crystal & space group & system & method & remark & result \\
\hline
α-Al2O3 & R-3c & Zn on Al's site next to Zr on Al's site, charge +1, spin 1/2, about C1 symmetry, nucleus: Zr with 6 O at 1.96 to 2.19 Å, part of the defect, 4.28 Å from the atom with the most spin & hybrid DFT (HSE06) & - & ⁹¹Zr quadrupole coupling constant C$_Q$ -32.8 MHz; η$_Q$ 0.36; N↑ − N↓ in the atom's Voronoi cell -0.001 electrons; d-projected spin magnetization within the atom's PAW sphere -0.001 electrons \\
SiCl$_4$* dissociating to SiCl$_3$* + Cl* on Co/Si-terminated CoSi(100) at 0.6 iPr-dad/nm² & - & 1.56 nm² cell, iPr-dad: 1,4-diisopropyl-1,4-diazabutadiene & harmonic transition-state theory on r2SCAN+rVV10//rev-vdW-DF2 & the same calculation in rev-vdW-DF2 missed its lab check on clean surfaces' barriers; any barrier to entering the layer is left out; DFT didn't follow the whole path; the slab's lower magnetic state isn't used; may be too fast, as any rise to the separated fragments isn't counted & log10 γ (reaction probability per gas-phase collision with the surface, no blocking by the layer, 300 °C) -0.2 \\
first-order saddle point on the gas-phase protolysis pathway from AlH(CH$_3$)$_2$ + CH$_3$CH$_2$OH to AlH(CH$_3$CH$_2$O)(CH$_3$) + CH$_4$ & - & reaction path with 2S+1 = 1 & ωB97X-D3(BJ) & - & imaginary frequency ν‡ (absolute value) 1313 cm-1; d(Al–H) of the additional bond between the reactants 1.80 angstrom; Mayer bond order of the additional Al–H bond between the two reactants 0.14; overall charge on the first reactant's atoms by Hirshfeld (stockholder) partitioning -0.04 e \\
Rh$_2$Si & Pnma & Co$_2$Si-type, b < a < c, uniaxial tension along [100], all other stress components relaxed & DFT (r2SCAN) & - & lateral strain ε$_{lat}$ normal to the plane containing the load axis and [010] at 15% longitudinal tensile strain -5.2 %; lateral strain ε$_{lat}$ normal to the plane containing the load axis and [010] at 17.5% longitudinal tensile strain -5.8 %; lateral strain ε$_{lat}$ normal to the plane containing the load axis and [010] at 18.8% longitudinal tensile strain -6.1 %; lateral strain ε$_{lat}$ normal to the plane containing the load axis and [010] at 20% longitudinal tensile strain -6.5 %; lateral strain ε$_{lat}$ normal to the plane containing the load axis and [010] at 22.5% longitudinal tensile strain -7.1 % \\
a regular Hf-O bond near the interface of orthorhombic HfO2(100) on amorphous SiO2 & - & 0.6 Å into the orthorhombic HfO2 from interface 1, total charge 0, reaction: Hf-O + H2O → Hf-OH + H-O & HISS & one path at one site in one model; not checked against measurements & energy of the initial state with respect to the neutral site plus free H$_2$O -0.60 eV; energy of the reaction-path end point relative to the neutral site and H$_2$O at infinite separation -0.54 eV \\
amorphous In-Ga-Zn-O (In:Ga:Zn = 3:1:2) & - & In atom (bonded to 5 O; 2.69 Å from the defect) at an O vacancy holding one H (charge +1; as H on metal; the missing O was bonded to 3 In and 1 Ga; nearest metals Ga at 1.9 Å, In at 2.2 Å, In at 2.3 Å, In at 2.7 Å and Zn at 3.0 Å) & DFT (r2SCAN) & such values missed their lab check, which had only other elements; a learned potential made the glass & C_Q(¹¹⁵In) 147 MHz; asymmetry parameter η of the electric field gradient tensor 0.69 \\
polar orthorhombic Hf$_{0.5}$Zr$_{0.5}$O$_2$ (space group 29) with cation-site Tm at 6.25% and compensating O vacancies on 1.56% of the O sublattice & - & σ = 0, single SQS configuration, Hf$_{15}$Zr$_{15}$Tm$_2$O$_{63}$ & DFT-PBEsol & not checked against measurements; 4f levels left out & computed energy band gap (counting any defect levels) 3.39 eV \\
Si$_2$Cl$_6$(ads) on CoSi$_2$(111) (Si-term., 1.8 PF$_3$/nm² preadsorbed) & - & in-plane cell area 1.12 nm² & optB88-vdW//rev-vdW-DF2 & the same calculation in rev-vdW-DF2 missed its lab check on clean surfaces & adsorbate binding energy (negative = attractive) -0.83 eV; ΔΔE_ads vs. clean surface (positive = weaker binding) -0.18 eV \\
amorphous In-Ga-Zn-O (In:Ga:Zn = 4:1:1) & - & O atom (bonded to 1 In, 1 Ga and 2 Zn at 1.88 to 2.39 Å), quenched structure 7, no defects & DFT (r2SCAN) & such values missed their lab check; a learned potential made the glass & NQCC C_Q for ¹⁷O 2.50 MHz; asymmetry parameter η of the electric field gradient tensor 0.58 \\
polar orthorhombic ZrO$_2$ (space group 29) with cation-site Ca at 6.25% and compensating O vacancies on 3.12% of the O sublattice & - & (001) film, biaxial strain ε = 0%, one Zr$_{30}$Ca$_2$O$_{62}$ quasirandom cell, lowest-lying unconstrained +P to −P path found, 32 f.u. & HSE06 on r2SCAN+rVV10 geometries & not checked against measurements; the polar phase is strongly distorted & polarization reversal barrier 59.0 meV per formula unit \\
TiSi2 & Cmcm & Ru on Si's site, the lowest of the inequivalent sites & optB86b-vdW on r2SCAN geometries & not checked against measurements & defect formation energy of dissolved Ru, chemical potentials fixed by bulk Ru and bulk Si 0.10 eV \\
amorphous Ga-Zn oxide (Ga:Zn = 1:5) & - & O atom (neighbours Zn at 1.92 Å (which has 4 O), Zn at 1.94 Å (4 O), Zn at 1.98 Å (4 O); 2.41 Å from the defect) at interstitial H (charge -1; as H on metal; nearest metals Zn at 1.7 Å, Zn at 1.7 Å, Zn at 2.2 Å, Zn at 2.8 Å and Zn at 3.4 Å) & LAK ΔSCF on r2SCAN geometries & not checked against measurements; a learned potential made the glass; usually not the lowest form at this charge; without the cell's charged background, about 0.2 eV higher per unit of positive charge & O 1s core-level shift (CLS) from the mean O binding energy in the pristine film -1.03 eV \\
the gas-phase protolysis Ta(CH3)3Cl2 + PH3 → Ta(CH3)3(PH2)Cl + HCl & - & - & transition-state theory with Eckart tunneling on ωB97M-V//ωB97X-D3(BJ) & this method missed its lab check on rates & log10(k$_∞$/cm³ molecule⁻¹ s⁻¹) at 100 °C -34.2; log10(k$_∞$/cm³ molecule⁻¹ s⁻¹) at 200 °C -29.8; log10(k$_∞$/cm³ molecule⁻¹ s⁻¹) at 300 °C -26.8; log10(k$_∞$/cm³ molecule⁻¹ s⁻¹) at 400 °C -24.7 \\
β-Ga2O3 & C2/m & Zr on Ga's site next to interstitial O, charge 0, spin 1/2, on the Ga site with 6 O at a mean 2.00 Å, about C1 symmetry, nucleus: Zr with 7 O at 2.05 to 2.24 Å, part of the defect, 2.08 Å from the atom with the most spin & PBEsol on HSE06 geometries & this charge is never the stable one; the isotropic part is numerically unsure by about 3 MHz; the isotropic part lacks core polarization & ⁹¹Zr isotropic hyperfine coupling constant 12.5 MHz \\
gaseous Pd(OH)(hfac)⁻ & - & doublet, anion of: (hexafluoroacetylacetonato)(hydroxo)palladium & ωB97X-D3(BJ) & - & length of the shortest bond between central Pd and ligand O 2.007 angstrom; maximum Pd–O distance (central atom to ligand) 2.393 angstrom; smallest angle between two Pd–O bonds at the same Pd atom 84 degrees; widest O–Pd–O angle 171 degrees \\
IGZO & P2/m & $\mathrm{Ga_{Zn}}$–$\mathrm{W_{In}}$ pair, ordered cation arrangement, at the In site with 6 O nearest neighbours, mean distance 2.19 Å, net magnetization 1 μB in charge state +3 and 2 μB in charge state +2 & HISS + one-dimensional multiphonon theory with HSE06 coupling & the pair isn't bound at some charges; the carrier changes its orbital on the way; from an extrapolated curve; near or past the s-wave limit, so it only shows fast capture; such values missed their lab check badly, and real capture can be far faster & direct MPE electron capture cross section at 300 K (initial charge +3) 4.6e-13 cm² \\
Ta$_2$AlC & P6$_3$/mmc & $\mathrm{N_{i}}$ center, P_NH$_3$ = P_H$_2$ = 1 bar, solid solution only, compounds not considered & DFT (r2SCAN) & not checked against measurements; beyond the dilute limit, so only a formal value & log₁₀ c$_{eq}$ (dissolved N atoms per host atom, T = 100 °C) 13.1; log₁₀ c$_{eq}$ (dissolved N atoms per host atom, T = 400 °C) 7.5; log₁₀ c$_{eq}$ (dissolved N atoms per host atom, T = 800 °C) 5.1 \\
W(CO)6 adsorbed on α-cristobalite SiO2(101) with 4.9 Si-CH3 per nm² & - & coverage 0.61 per nm², intact & rev-vdW-DF2//r2SCAN+rVV10 & not checked against measurements & electronic adsorption energy ΔE$_{ads}$, exothermic negative -0.29 eV \\
W/Al(111) (single adatom, 1.5% biaxial compression) & - & - & r2SCAN+rVV10 & the adatom is metastable, as it's lower once it enters or rearranges the surface & place-exchange energy with a surface atom -3.635 eV \\
[Rh(NH$_3$)(H$_2$O)$_5$]3+ cation in aqueous media & - & six-coordinate octahedral, total spin 0 & ωB97M-V/SMD//B3LYP-D4 with 12 explicit outer waters & - & combined IAO charge of all outer-sphere H2O molecules 0.89 e \\
the reaction 7 Al(CH3CH(CH2)CH3)3(g) + ZrF4(g) → ZrAl3(s) + 4 Al(CH3CH(CH2)CH3)2F(g) + 13/2 CH3CH(CH3)CH3(g) + 13/2 CH3C(CH2)CH3(g) & - & - & r2SCAN+rVV10//rev-vdW-DF2 & this method missed its lab check, putting depositions too far uphill & reaction energy from total electronic energies -1.17 eV; ΔG at 200 °C with each gas at 1 bar -8.11 eV; ΔG at 300 °C with each gas at 1 bar -9.49 eV; ΔG at 400 °C with each gas at 1 bar -10.84 eV \\
bare (110)-oriented RuO$_2$ surface & - & ordered monolayer of the carboxylic acid C9H18O2 (R-COOH → RCOO* + H*, R = octyl, H* on a surface anion), coverage 3.4 molecules nm⁻², 2 per surface cell & rev-vdW-DF2 & not checked against measurements; r2SCAN+rVV10's magnetism here may be an artefact & substrate work function before coating 5.68 eV \\
the reaction Si2Cl6* → SiCl2SiCl3* + Cl* on Si-terminated tetragonal MoSi2(112) precovered with 2.4 (CH3)3CN per nm² & - & 1.65 nm² cell & rev-vdW-DF2 & the barrier may be too low, as DFT didn't follow the whole path & Si-Cl bond length in the transition state (breaking bond) 2.62 angstrom; ν$_{imag}$ of the transition state (magnitude, slab frozen) 131 cm-1; q$_{ads}$(TS), net Bader charge -0.75 e; zero-point energy contribution to the forward activation barrier -0.05 eV \\
reaction Cu(hfac)(cod)* → Cu(hfac)* + cod* on Al-terminated θ-CuAl2(001) precovered with 1.6 hfac per nm² & - & 1.83 nm² cell, cod: 1,5-cyclooctadiene, hfac: hexafluoroacetylacetonate & harmonic transition-state theory on optB88-vdW//rev-vdW-DF2 & the same calculation in rev-vdW-DF2 missed its lab check on clean surfaces' barriers; the barrier may be far too high, as the path may not begin at the reactant's lowest pose; the surface itself rearranges; the layer rearranges into a higher form than its reference, and a lower one may exist; may be too fast, as any rise to the separated fragments isn't counted; further bonds break past the saddle & log10 γ (reaction probability per gas-phase collision with the surface, no blocking by the layer, 300 °C) 0.0 \\